CsGeKSSe2 (C2/m, no. 12) | r2SCAN+rVV10 | theoretical direct gap Eg^dir 2.21 eV
C5H7Cl2N5O (Pnma, no. 62) | HSE06 | theoretical direct gap Eg^dir 4.49 eV | theoretical band gap including spin-orbit coupling 4.44 eV
CsHgHoTe3 (Cmcm, no. 63) | HSE06 (remark: 4f levels left out) | theoretical direct gap Eg^dir 1.70 eV | theoretical band gap including spin-orbit coupling 1.47 eV | theoretical direct band gap with SOC 1.47 eV
AgGaO5Se (C2/c, no. 15) | HSE06 | theoretical direct gap Eg^dir 2.68 eV | theoretical band gap including spin-orbit coupling 2.47 eV
CdF4Ni (Cmmm, no. 65) | r2SCAN+U | theoretical direct gap Eg^dir 3.64 eV
NaMnMoF6 (P-31c) | HSE06 | theoretical direct gap Eg^dir 4.37 eV
BiFMoO4 (P21/c, no. 14) | HSE06 | theoretical direct gap Eg^dir 4.27 eV | theoretical band gap including spin-orbit coupling 3.82 eV | theoretical direct band gap with SOC 3.94 eV
Cs2WO4 (C2/m) | HSE06 | theoretical direct gap Eg^dir 6.37 eV | theoretical band gap including spin-orbit coupling 6.31 eV | theoretical direct band gap with SOC 6.36 eV